DFT results

formula  space group  method  calculated electronic band gap [eV]
monoclinic Sn<sub>3</sub>SiS<sub>8</sub>  C2/m, no. 12  HSE06@PBE  1.91